Calculated properties

Task: estimate the PBE0-D3(BJ)//ωB97X-D3(BJ) result for the reactant complex of the gas-phase ligand exchange Co(tmeda)Cl2 + SiH2Cl2 → CoH(tmeda)Cl + SiHCl3 (quartet; tmeda: tetramethylethylenediamine) (remark: not checked against measurements).
Answer: ΔH_298 with respect to the isolated reactants -22.6 kJ/mol

Task: estimate the PBE0-D3(BJ)//ωB97X-D3(BJ) result for the product complex of the gas-phase ligand exchange NbH2Cl3 + AlH3 → NbH3Cl2 + AlH2Cl (singlet) (remark: not checked against measurements).
Answer: ΔH_298 with respect to the isolated reactants -150.4 kJ/mol